optPBE-vdW predicts that LiCa₂AgCl₆ in R3 (+2% (0001) biaxial strain) has a computed smallest direct gap of 3.714 eV. B1WC gives Ga₂AlAs₂Sb in P3m1 a computed smallest direct gap of 0.295 eV. HSE06+D3(BJ) predicts that C16H8N2 in P-1 (at 1 GPa) has a computed smallest direct gap of 2.077 eV. r²SCAN gives RhTeBr in P3m1 a computed smallest direct gap of 1.427 eV.